{"formula": "CuAsO2", "sg": "C2", "xc": "PBEsol", "average volume per atom [A^3/atom]": 14.7}
{"formula": "YB4", "sg": "P4/mbm", "case": "Cd substituting for Y, 1 in 8", "xc": "PET-OMat-S (machine-learned potential)", "substitution energy E_sub [eV]": 4.70}